DFT results

tetragonal Y3Co4B4C3 [I4/mmm, #139] was studied in DFT-r2SCAN, where its yttrium 4d density of states at the Fermi energy per eV per yttrium atom equals 0.20, its cobalt 3d density of states at the Fermi energy per eV per cobalt atom equals 1.01, its boron 2p density of states at the Fermi energy per eV per boron atom equals 0.11 and its carbon 2p density of states at the Fermi energy per eV per carbon atom equals 0.21.
Ru5GaAl6 [Immm] was studied in DFT-r2SCAN, where its ruthenium 4d density of states at the Fermi energy per eV per ruthenium atom equals 0.21, its gallium 4s density of states at the Fermi energy per eV per gallium atom equals 0.017, its gallium 4p density of states at the Fermi energy per eV per gallium atom equals 0.17 and its aluminum 3p density of states at the Fermi energy per eV per aluminum atom equals 0.063.
tetragonal Ca2AgIn8 [P4/mmm, #123] was studied in DFT-r2SCAN, where its calcium 3d density of states at the Fermi energy per eV per calcium atom equals 0.43, its silver 4d density of states at the Fermi energy per eV per silver atom equals 0.085, its indium 5s density of states at the Fermi energy per eV per indium atom equals 0.12 and its indium 5p density of states at the Fermi energy per eV per indium atom equals 0.38.
Within DFT-r2SCAN, hexagonal Pr5Ge3C [P63/mcm, #193] is found to have a praseodymium 5d density of states at the Fermi energy per eV per praseodymium atom of 0.86, a germanium 4s density of states at the Fermi energy per eV per germanium atom of 0.007, a germanium 4p density of states at the Fermi energy per eV per germanium atom of 1.03 and a carbon 2p density of states at the Fermi energy per eV per carbon atom of 0.98.